At the PBEsol level, Ta₃WNiSi [Cmm2] shows a net moment of 0.00 μB/atom.